DFT results

When a pair of substitutional arsenic (replacing silicon) and interstitial hydrogen atoms in NiSi (nickel monosilicide) (Pnma) (MnP prototype, 96-site supercell, pair distance 2.61 Å, 2 common host neighbours, H coordinated by 3 Ni and 2 Si) is calculated with r²SCAN, the shortest H-Ni interatomic distance is 1.69 Å.